First-principles data

Crystal; Symmetry; Case; Theory; Result
monoclinic Au5Hf; C2/m; (110) surface, 14.4 Å film; r2SCAN; E_surf 1.2 J m⁻²
rhombohedral GaV6N; R-3; -; SevenNet-0 (machine-learned potential); volume per atom 13 Å³ per atom
trigonal In2AgSc3; P-3m1; cadmium dopant on a silver site (CdAg), 1 in 6; r2SCAN; DOS near E_F (about ±0.4 eV) 0.738 states/eV per atom
trigonal Cu2Ag5Co7; P3m1; nickel dopant on a cobalt site (NiCo) (site 1 of 7), 3.57% Ni; PBEsol; "DOS near E_F (about ±0.4 eV) 0.757 states/eV per atom; spin polarization P close to the Fermi level -56.88 %; total magnetization of the cell 46.66 Bohr magnetons; largest local magnetic moment (spin contribution) 1.773 Bohr magnetons"